* NiAs-type ScTe (P63/mmc, hexagonal): PBE volume 25.6 Å³ per atom